DFT results

## the gas-phase dissociative ionization e⁻ + InMe2(hfac) → InMe(hfac) + CH3⁺ + 2 e⁻, hfac: hexafluoroacetylacetonato
B2GP-PLYP-D3(BJ)//ωB97X-D3(BJ) results
remark: not checked against measurements
thermodynamic threshold (T = 0 K): 12.54 eV